Simulation summary

compound  symmetry  theory  result
TaNd3O7  Cmcm, orthorhombic  r²SCAN  elastic constant C11 282 GPa; elastic constant C12 97.6 GPa; elastic constant C13 125 GPa; elastic constant C22 195 GPa; elastic constant C23 53.5 GPa; elastic constant C33 286 GPa
V3C  Pmmn, orthorhombic  r²SCAN  elastic constant C44 109 GPa; elastic constant C55 82.2 GPa; elastic constant C66 107 GPa